## ZrAg2 in I4/mmm, (100) surface, 8.8 Å film
HSE06 results
computed band gap: 0.00 eV